DFT results

CoPt$_3$GeSi$_3$ (space group Pm, No. 6) (-2.4% biaxial strain in the (010) plane) was studied in MACE-MPA-0 (machine-learned potential), where its strain energy E$_s$ equals 12.10 meV/atom and its average in-plane normal stress (+ tensile, − compressive) equals -5.558 GPa.
Within MS2, Hg$_3$SeTe$_2$ (space group I$\bar{4}$m2, No. 119) (+3.6% shear strain between [100] and [001]) is found to have a strain energy E$_s$ of 2.596 meV/atom and a shear stress of 0.723 GPa.
Ba$_2$GaNbO$_6$ (space group P4/mmm, No. 123) (-2.4% uniaxial strain along [100]) was studied in LDA, where its strain energy E$_s$ equals 6.956 meV/atom and its uniaxial tensile stress (negative in compression) equals -7.334 GPa.
Cu$_2$GaAlO$_4$ (space group P$\bar{3}$m1, No. 164) (-0.8% biaxial strain in the (0001) plane) was studied in PBEsol, where its strain energy E$_s$ equals 2.145 meV/atom.
Ag2CdGeTe4 (space group I-42m) (-3% uniaxial strain along [100]) was studied in r²SCAN, where its strain energy E$_s$ equals 2.224 meV/atom and its uniaxial tensile stress (negative in compression) equals -0.693 GPa.
Within r²SCAN, Sn$_2$Ge$_2$Si$_3$ (space group R3m, No. 160) (-0.8% biaxial strain in the (0001) plane) is found to have a strain energy E$_s$ of 1.744 meV/atom and an average in-plane normal stress (+ tensile, − compressive) of -1.336 GPa.
Within PBEsol, BeCdHgSe$_3$ (space group P3m1, No. 156) (+1% biaxial strain in the (0001) plane, other dimensions held) is found to have a strain energy E$_s$ of 1.539 meV/atom and an average in-plane normal stress (+ tensile, − compressive) of 1.105 GPa.
Within SevenNet-0 (machine-learned potential), PdNi$_3$GeSi$_3$ (space group R3, No. 146) (-2% uniaxial strain along [11-20]) is found to have a strain energy E$_s$ of 1.036 meV/atom and a uniaxial tensile stress (negative in compression) of -1.369 GPa.
Pb$_7$SSe$_5$Te (space group R3m, No. 160) (+3% uniaxial strain along [0001], other dimensions held) was studied in GFN1-xTB (tight binding), where its strain energy E$_s$ equals 5.223 meV/atom and its uniaxial tensile stress (negative in compression) equals 2.000 GPa.
Within PET-OMat-S (machine-learned potential), Ba$_2$Mg$_2$Sb$_3$ (space group C2/m, No. 12) (-0.5% uniaxial strain along [001]) is found to have a strain energy E$_s$ of 0.162 meV/atom and a uniaxial tensile stress (negative in compression) of -0.285 GPa.
Within r²SCAN, CdHg2S2Se (space group R3m) (-1.5% biaxial strain in the (0001) plane) is found to have a strain energy E$_s$ of 3.588 meV/atom and an average in-plane normal stress (+ tensile, − compressive) of -1.352 GPa.
MgCdZn2O4 (space group R3m) (-1% uniaxial strain along [0001]) was studied in MACE-MPA-0 (machine-learned potential), where its strain energy E$_s$ equals 0.659 meV/atom and its uniaxial tensile stress (negative in compression) equals -1.572 GPa.
Mg$_4$ZnSeTe$_4$ (space group Cm, No. 8) (+1.5% biaxial strain in the (001) plane) was studied in PBEsol, where its strain energy E$_s$ equals 2.127 meV/atom and its average in-plane normal stress (+ tensile, − compressive) equals 0.748 GPa.
Within MEAM (force field), MnCo (space group Pm$\bar{3}$m, No. 221) (+4.5% uniaxial strain along [001], other dimensions held) is found to have a strain energy E$_s$ of 11.44 meV/atom and a uniaxial tensile stress (negative in compression) of 6.723 GPa.
Within PBEsol, ordered Si$_{0.5}$Ge$_{2.5}$N$_4$ (space group Pm, No. 6) (+5.4% shear strain between [001] and [010]) is found to have a strain energy E$_s$ of 7.575 meV/atom and a shear stress of 3.659 GPa.
A sheet of ZrSiTe (+1% uniaxial strain along a shortest lattice vector) was studied in PBEsol, where its strain energy E$_s$ equals 1.090 meV/atom and its 2D uniaxial stress σ (positive in tension) equals 1.745 N/m.
enstatite (magnesium metasilicate) (+3% shear strain between [010] and [001]) was studied in rigid-ion Morse (force field), where its strain energy E$_s$ equals 1.624 meV/atom and its shear stress equals 1.610 GPa.
NiCu6 (space group C2/m) (+1.5% uniaxial strain along [010], other dimensions held) was studied in GFN1-xTB (tight binding), where its strain energy E$_s$ equals 1.304 meV/atom and its uniaxial tensile stress (negative in compression) equals 1.387 GPa.
Pd$_5$Ag$_2$Te (space group I4mm, No. 107) (-1.2% uniaxial strain along [001]) was studied in SevenNet-0 (machine-learned potential), where its strain energy E$_s$ equals 0.518 meV/atom and its uniaxial tensile stress (negative in compression) equals -0.812 GPa.
Within PET-OMAD-S (machine-learned potential), SiSn (space group P4122) (+5.4% shear strain between [100] and [001]) is found to have a strain energy E$_s$ of 8.051 meV/atom and a shear stress of 1.773 GPa.
Within PET-OMat-S (machine-learned potential), PuNaCO5 (space group #194) ((11-20) plane strained biaxially by +1.2%) is found to have a strain energy E$_s$ of 0.738 meV/atom and an average in-plane normal stress (+ tensile, − compressive) of 0.728 GPa.
Within SevenNet-l3i5 (machine-learned potential), NbRu$_3$O$_8$ (space group C2/m, No. 12) (+2% biaxial strain in the (001) plane) is found to have a strain energy E$_s$ of 5.388 meV/atom and an average in-plane normal stress (+ tensile, − compressive) of 4.054 GPa.
Within MACE-MPA-0 (machine-learned potential), WIrNi$_4$ (space group F$\bar{4}$3m, No. 216) (-0.5% biaxial strain in the (001) plane) is found to have a strain energy E$_s$ of 1.004 meV/atom and an average in-plane normal stress (+ tensile, − compressive) of -2.699 GPa.
Ba$_3$NiRu$_2$Ir$_3$As$_6$ (space group F222, No. 22) (-1.2% biaxial strain in the (100) plane) was studied in MACE-MPA-0 (machine-learned potential), where its strain energy E$_s$ equals 2.696 meV/atom and its average in-plane normal stress (+ tensile, − compressive) equals -1.656 GPa.